First-principles data

| Crystal | Space group | System | Theory | Remark | Result |
|---|---|---|---|---|---|
| 3C-SiC | F-43m | Cl on C's site, net spin 0 μB at charge +3 and 1 μB at charge +2 | HISS | such values missed their lab check | spectral width of the emission at T = 0 K (e⁻ capture, initial q = +3) 0.27 eV; full width at half maximum of the emission band at 0 K for hole capture at charge +2 0.28 eV |
| diamond cubic Si | - | tin–selenium complex (Sn_Si–Se_Si), net spin 1 μB at charge +1 and 0 μB at charge 0 | DD-r2SCAN | such values missed their lab check | spectral width of the emission at T = 0 K (e⁻ capture, initial q = +1) 0.05 eV; full width at half maximum of the emission band at 0 K for hole capture at charge 0 0.06 eV |
| wurtzite AlN | P63mc | Mg on Al's site next to a vacancy of Al, net spin 3 μB at charge -1 and 2 μB at charge -2 | r²SCAN | the spin is unsure; the pair isn't bound at some charges; such values missed their lab check | spectral width of the emission at T = 0 K (e⁻ capture, initial q = -1) 0.46 eV; full width at half maximum of the emission band at 0 K for hole capture at charge -2 0.47 eV |
| α-quartz SiO2 | P3221 | As on Si's site next to C on O's site, net spin 1 μB at charge +2 and 0 μB at charge +1 | HISS | it has rearranged away from the named sites; the same atoms are lower as another defect; such values missed their lab check | spectral width of the emission at T = 0 K (e⁻ capture, initial q = +2) 0.70 eV |
| β-Si3N4 | P63/m, hexagonal | vacancy–titanium complex (V_N–Ti_Si), on the N site with 3 Si neighbours at a mean 1.73 Å, net spin 0 μB at charge +3 and 1 μB at charge +2, in a metastable form at charge +2 | HSE | it has rearranged away from the named sites; one charge is never the lowest (negative U); such values missed their lab check | spectral width of the emission at T = 0 K (e⁻ capture, initial q = +3) 0.53 eV |
| α-Al2O3 | R-3c | interstitial W, net spin 2 μB at charge +2 and 1 μB at charge +1 | r²SCAN | such values missed their lab check | spectral width of the emission at T = 0 K (e⁻ capture, initial q = +2) 0.72 eV; full width at half maximum of the emission band at 0 K for hole capture at charge +1 0.73 eV |
| monoclinic HfO2 | P21/c, monoclinic | nitrogen–nitrogen complex (N_O–N_O), on the O site with 4 Hf neighbours at a mean 2.20 Å and the O site with 4 Hf neighbours at a mean 2.20 Å, net spin 1 μB at charge -1 and 0 μB at charge -2, in a metastable form at charge -2 | HSE | one charge is never the lowest (negative U); the pair isn't bound at some charges; such values missed their lab check | spectral width of the emission at T = 0 K (e⁻ capture, initial q = -1) 0.53 eV |
| zinc-blende GaAs | F-43m | Ag on Ga's site, net spin 1 μB at charge -1 and 0 μB at charge -2 | HISS | such values missed their lab check | spectral width of the emission at T = 0 K (e⁻ capture, initial q = -1) 0.12 eV; full width at half maximum of the emission band at 0 K for hole capture at charge -2 0.11 eV |